rhombohedral Cu3ScSe3 in R-3
functional: r²SCAN
theoretical density: 6.07 g/cc
E_hull (compound itself excluded from the hull): 24 meV atom⁻¹
atomisation energy per atom: 4.11 eV/atom
experiment: Cu3ScSe3 (trigonal, P-3): density 6.5 g/cm³ (X-ray)

orthorhombic MoFeSi in Pnma, (101) face
functional: r²SCAN
specific surface energy: 2.67 J/m2

tetragonal Nb2Cr2C3 in P4/mmm
functional: r²SCAN
volume: 11.6 Å3/atom

hexagonal Hf2ZrB6 in P6/mmm
functional: r²SCAN
E_form: -1.07 eV/atom

rhombohedral Sr3(AsO4)2 in R-3m, (01-15) face
functional: r²SCAN+rVV10
specific surface energy: 0.91 J/m2

cubic ZrAuIn in F-43m
functional: r²SCAN
theoretical density: 9.90 g/cc
E_hull (compound itself excluded from the hull): -74 meV atom⁻¹
atomisation energy per atom: 4.44 eV/atom

strontiofluorite (SrF2)
functional: r²SCAN
E_form: -4.24 eV/atom
experiment: formation enthalpy -1215 kJ/mol (298 K)

Ti5Al2C3 MAX phase, (01-12) face
functional: r²SCAN
specific surface energy: 2.10 J/m2

Zn2TiON2 in P21
functional: r²SCAN
bulk modulus K: 155 GPa

orthorhombic HfMnGe in Pnma
functional: r²SCAN
volume: 16.5 Å3/atom

monoclinic NiB2O4 in C2/c
functional: r²SCAN
volume: 7.6 Å3/atom

orthorhombic ZnAlSbTe in Pmn21, light: 520, lifetime: 1, gap: HSE06, bands: semilocal, shift: 0.18
functional: HSE06, with r²SCAN's spin-orbit correction and a shift set by hand
remark: with an input set by hand
calculated absorber band gap in the cell: 2.16 eV

Cu2MgSnTe4 in I-42m
functional: PBEsol
elastic shear modulus: 18 GPa
E-modulus: 48 GPa

tetragonal Fe8Ir in I4/mmm
functional: r²SCAN
E_form: -0.08 eV/atom

trigonal Mn3Si2Se6 in P-31c
functional: r²SCAN
volume: 22.5 Å3/atom

orthorhombic AgSbS in Pnma
functional: r²SCAN+rVV10
theoretical density: 5.45 g/cc
E_hull (compound itself excluded from the hull): 72 meV atom⁻¹
atomisation energy per atom: 3.12 eV/atom

hexagonal MgZr5In3 in P63/mcm, temperature: 1600, phases: both
functional: r²SCAN
DFT-MD volume of the crystalline solid at 1600 K: 23.55 Å3/atom

cubic Ti6GaSb in Pm-3
functional: r²SCAN
theoretical density: 5.83 g/cc
E_hull (compound itself excluded from the hull): 18 meV atom⁻¹
atomisation energy per atom: 4.56 eV/atom
DOS at EF: 0.97 per eV per atom

Cs2CeCl6 in Fm-3m
functional: HSE06
calculated band gap: 3.36 eV

orthorhombic La2NiCu3 in Pmm2
functional: r²SCAN
volume: 20.2 Å3/atom

cubic PtIn2 in Fm-3m, compare: mixture
functional: PBEsol against the same mixture relaxed again
E(compound) − E(competing-phase mixture) in PBEsol: -22 meV atom⁻¹

TiReSi in P-62m, (11-21) surface
functional: r²SCAN
specific surface energy: 2.69 J/m2

triclinic NaMo2(P2O7)2 in P1
functional: r²SCAN+U
bulk modulus K: 64 GPa

monoclinic Ti3MnB4 in Pm
functional: r²SCAN
maximum magnetic moment on an individual atom: 2.41 μ_B
magnetization: 0.00 T
Fermi-level spin polarization magnitude: 0.00 %
energy change from FM to the most stable non-FM ordering: -44 meV per magnetic atom

orthorhombic SrCuO2 in Cmcm
functional: r²SCAN+U
volume: 14.3 Å3/atom

B2 CoAl in Pm-3m, double counting: fixed, bands: r2scan, kelvin: 600
functional: r²SCAN+DMFT at 600 K with a fixed double counting, paramagnetic
DMFT spectral gap in the paramagnetic state: 0.0 eV
DMFT quasiparticle mass enhancement m*/mb: 1.37
γ_DMFT per f.u.: 1.8 mJ/(mol K²)
long-lived local magnetic moment (DMFT): 0.13 μ_B
DMFT instantaneous local magnetic moment: 1.282 μ_B
experiment: CoAl (Pm-3m): band gap 0 eV (metallic, no gap)

monoclinic YS2 in P21/c
functional: r²SCAN
elastic shear modulus: 47.6 GPa
E-modulus: 120 GPa

Cu4SnP10 in R3m
functional: r²SCAN
theoretical density: 4.18 g/cc
E_hull (compound itself excluded from the hull): -24 meV atom⁻¹
atomisation energy per atom: 3.69 eV/atom

orthorhombic Pu3Cu2Si3 in Cmcm
functional: r²SCAN
volume: 19.0 Å3/atom

rhombohedral HgIn2Te in R-3m
functional: r²SCAN+rVV10
theoretical density: 8.18 g/cc
E_hull (compound itself excluded from the hull): 16 meV atom⁻¹
atomisation energy per atom: 2.35 eV/atom
DOS at EF: 0.31 per eV per atom

cubic LiI in Fm-3m
functional: r²SCAN
magnetic moment: 0.00 Bohr magnetons per atom

orthorhombic Pr3Ge2Si2 in Immm, (100) face
functional: r²SCAN
work function φ: 3.18 eV